DFT results

orthorhombic Al3InP4 [Amm2, no. 38] / DFT-PBEsol / computed bandgap energy 1.27 eV
tetragonal Pt6TaSb [P4/mmm, no. 123] / DFT-PBEsol / computed bandgap energy 0.00 eV
rhombohedral BiScS3 [R3c, no. 161], -2% biaxial strain in the (0001) plane / B3LYP / computed bandgap energy 2.70 eV
SrZrO3 [Pnma], +2% biaxial strain in the (100) plane / vdW-DF3-opt2 / computed bandgap energy 3.58 eV
tetragonal Pd2Pt2La2P3 [I-4m2, no. 119] / DFT-PBEsol / computed bandgap energy 0.00 eV
orthorhombic GeCl2F3I [Cmce, no. 64] / GW (G0W0@PBEsol) / computed bandgap energy 4.49 eV
monoclinic CuSrBaAsO [Pm, no. 6], Pm order with 57% unlike pairs / sX-LDA (remark: doubtful: a label or description may not fit the structure that was computed) / computed bandgap energy 1.02 eV
MgBeSnPbAs4 [C2] / evGW0@r2SCAN (remark: doubtful) / computed bandgap energy 0.43 eV
rhombohedral NbTi3C2N2 [R3m, no. 160] / DFT-HSE06 / computed bandgap energy 0.00 eV
tetragonal Au3Sr4Sb [I4/mmm, no. 139] / DFT (LDA) / computed bandgap energy 0.00 eV
orthorhombic CuBa2O3 [Immm, no. 71], +3.6% biaxial strain in the (001) plane, other dimensions held / PBEsol+DMFT / computed bandgap energy 0.00 eV
cubic Hg3BeS4 [P-43m, no. 215] / M06-SX / computed bandgap energy 1.54 eV
monoclinic Ni3NbSi2 [C2/m, no. 12] / DFT-HSE06 / computed bandgap energy 0.00 eV
Ag3Cl5 [C2/m], +1% uniaxial strain along [010] / vdW-DF2 / computed bandgap energy 0.00 eV
cubic Al3Ti [Fm-3m, no. 225] / DFT-PBEsol / computed bandgap energy 0.00 eV; vs lab value: Al3Ti (phase not stated): band gap = 0 eV (metallic, no gap)
zinc-blende CuCl [F-43m, no. 216] / DFT-r2SCAN / computed bandgap energy 0.95 eV; vs lab value: band gap = 3.43 eV (zincblende, direct, Gamma6-Gamma7)